Computed values

vdW-DF3-opt2 run on trigonal TiMoTaSe6 (space group P3m1) finished: near-Fermi-level density of states (DOS, window half-width ≈ 0.2 eV) = 0.469 states/eV per atom
SCAN run on orthorhombic CaLaSi2 (space group Amm2) finished: near-Fermi-level density of states (DOS, window half-width ≈ 0.2 eV) = 0.597 states/eV per atom, mean Fermi velocity ⟨v_F⟩ = 3.163 10⁵ m/s
DFT-PBEsol run on rhombohedral CsYIn2I6 (space group R3) finished: incompressibility = 11 GPa
MACE-MPA-0 (machine-learned potential) run on MgLuNO (space group Pmc21), on the lattice of MgLaNO finished: wavenumber of the lowest-lying optical phonon at the Brillouin zone centre (negative if imaginary) = 71.78 cm^-1
DFT-r2SCAN run on TiAl (space group Fd-3m) finished: wavenumber of the lowest-lying optical phonon at the Brillouin zone centre (negative if imaginary) = 199.5 cm^-1
DFT (LDA) run on tetragonal YAu2Ge2 (space group I4/mmm), 6 GPa finished: near-Fermi-level density of states (DOS, window half-width ≈ 0.2 eV) = 0.230 states/eV per atom
DFT-r2SCAN run on rhombohedral CdIn4P4Se (space group R3m), at the lattice parameters of CdGa4P4Se finished: ⟨d_NN⟩ = 2.393 Å, In-site bond length averaged over the 4 nearest neighbours = 2.403 Å
DFT-r2SCAN run on LaAlTa2O8 (space group Imm2) finished: cell volume per atom = 13 Å³ per atom